Simulation summary

Formula  Symmetry  Case  Method  Calculated E_gap (HOMO-LUMO) [eV]  net spin magnetization integrated over the cell [μB]  Largest atomic spin magnetic moment [μB]
SiWO5  No. 15  Ga-on-Si substitution (Ga_{Si}), 1 in 4  HISS  4.306  1  0.875